heavily doped InGaZnO4 (R3m) in which 3.1×10²¹ niobium atoms per cm³ replace 25% of the zinc atoms, non-SOC calculation, crystal with distinct Ga and Zn layers, ordered array of charge-neutral dopants, undoped lattice constants from r2SCAN by LAK on r2SCAN geometries (remark: not checked against measurements; the valence band edge is ill-defined) => shift on doping of the fourth-lowest level into which the valence band edge splits (majority spin) -0.516 eV, spectral weight of the fourth-lowest level into which the valence band edge splits (majority spin) 34 %, shift on doping of the fifth-lowest level into which the valence band edge splits (majority spin) 5.176 eV, spectral weight of the fifth-lowest level into which the valence band edge splits (majority spin) 15 %